Q: What does rev-vdW-DF2 give for H on hfac-precovered Ir(111) (1.9 hfac nm⁻²) (1.61 nm² cell, hfac: hexafluoroacetylacetonate)?
A: The shortest H-Ir distance (adsorbate H, surface Ir) is 1.60 Å.